compound; space group; system; functional; remark; result
Mg4Au3Ga; P4/mmm; -; GGA-PBEsol; -; near-Fermi-level density of states (DOS, window half-width ≈ 0.4 eV) 0.276 states/eV per atom
Hf3N(11-20) surface; P6_322; 13.8 Å film; GGA-PBEsol; -; WF 3.40 eV
Mn2CoAl2B2(100) surface; Cmmm; 4.3 Å film; r2SCAN+rVV10; -; calculated band gap 0.00 eV
ScNb2O6(010) surface; P2_1/c; 7.1 Å film; r²SCAN; -; "⟨dNN⟩ 1.907 Å; z_max − z_min of the slab's atomic positions 6.903 Å; closest atom–atom distance 1.814 Å"
ZrAuIn; P6_3mc; -; HSE; -; near-Fermi-level density of states (DOS, window half-width ≈ 0.2 eV) 0.222 states/eV per atom
La2Ni2SbP; P-6m2; Au_Ni defect (next to 3 Sb), 1 in 8; r²SCAN; -; substitutional energy 0.09 eV
Pt4S3Se4Te; P1; As_S defect (site 2 of 3), 1 in 6; optPBE-vdW; doubtful: it includes the strain energy of another functional's geometry; substitutional energy 0.31 eV
ditantalum silicide; I4/mcm; Mg_Si defect, 25% Mg; r²SCAN; -; near-Fermi-level density of states (DOS, window half-width ≈ 0.4 eV) 0.573 states/eV per atom
Ba2Sc2O2Te3; C2/m; -; HSE; -; calculated band gap 1.85 eV
Ni2Br3Cl; P1; -; r2SCAN+rVV10; -; cell volume per atom 22.8 Å³/atom
LaY3Te4O4; C2; -; SCAN+rVV10; -; near-Fermi-level density of states (DOS, window half-width ≈ 0.4 eV) 0.186 states/eV per atom
LiCu3Cl4; I-42m; -; PBEsol+U; -; CBM effective mass 0.35 m₀
PdCo7Si2Ge2; Pm; neutral Si-on-Ge antisite (site 1 of 2), 24-atom cell; r²SCAN; -; "near-Fermi-level density of states (DOS, window half-width ≈ 0.4 eV) 0.611 states/eV per atom; spin polarization around the Fermi energy -40.58 %; net spin magnetic moment per cell 11.52 Bohr magnetons; maximum site-projected spin moment 1.292 Bohr magnetons"
TaRh2; Cmmm; -; GGA-PBEsol; -; near-Fermi-level density of states (DOS, window half-width ≈ 0.2 eV) 0.491 states/eV per atom
Ti2Cu3Al(10-10) surface; P6_3/mmc; 8.5 Å film; PBEsol+DMFT; -; "max. long-lived d moment (PM state) 0.915 Bohr magnetons; instantaneous d-shell moment (maximum over sites) 1.857 Bohr magnetons; quasiparticle mass renormalization 1.661"
ScZr3Ru4; R-3m; Nb substituting for Sc, 1 in 4; r2SCAN+rVV10; -; near-Fermi-level density of states (DOS, window half-width ≈ 0.4 eV) 0.272 states/eV per atom
PdGeSe4; P-1; -; BEEF-vdW; -; near-Fermi-level density of states (DOS, window half-width ≈ 0.4 eV) 0.372 states/eV per atom
MnAgAl2; P4/mmm; (110) surface, 5.9 Å film; GGA-PBEsol; -; WF 4.67 eV
SrSnS2(010) surface; P2_1/m; 10.4 Å film; HISS; -; CBM depth below vacuum 3.05 eV
CaMgF4; P4/mmm; -; r²SCAN; -; CBM effective mass 0.55 m₀
RbBaHgBi; F-43m; -; HSE; -; "calculated max. energy gap near EF 0.973 eV; calculated ε(lowest unoccupied) − ε(highest occupied) 0.973 eV"
orthorhombic copper germanate; -; Te_Cu defect, 1 in 8; HSE06+D3(BJ); not the ground state; "calculated ε(lowest unoccupied) − ε(highest occupied) 0.573 eV; net spin magnetic moment per cell 7 Bohr magnetons; maximum site-projected spin moment 0.790 Bohr magnetons"
NbFe2; Fd-3m; neutral Nb-on-Fe antisite, 24-atom cell, Fe-rich; GGA-PBEsol; -; defect formation enthalpy ΔHf 1.64 eV
Hf4NiGe4; C2/m; V substituting for Hf (14-fold site), 1 in 12; GGA-PBEsol; -; near-Fermi-level density of states (DOS, window half-width ≈ 0.4 eV) 0.461 states/eV per atom
SiGe; Pnnm; -; LDA; -; calculated smallest direct gap 0.715 eV
Ti10Sn7; P-31m; Hf_Ti defect (14-fold site), 1 in 20; GGA-PBEsol; -; near-Fermi-level density of states (DOS, window half-width ≈ 0.4 eV) 0.876 states/eV per atom
CuGe2As3; Cc; Al_Ge defect (site 1 of 2), 1 in 12; r²SCAN; -; substitutional energy -0.96 eV
SrBeSbH; P3m1; (11-20) surface, 12.6 Å film; HISS+SOC; -; CBM depth below vacuum 2.83 eV
CaLa2Ni2(100) surface; Cmmm; 8.3 Å film; HSE; doubtful: it includes the strain energy of another functional's geometry; surface energy 0.73 J/m²
Ta5W2; R-3m; -; GGA-PBEsol; -; calculated band gap 0.00 eV
tristrontium dibismuthide(0001) surface; R-3c; 10.8 Å film; r²SCAN; -; surface energy 0.46 J/m²
CdIn4As4Se; R3m; Ge_As defect (site 1 of 4), 1 in 16; r²SCAN; -; substitutional energy 1.55 eV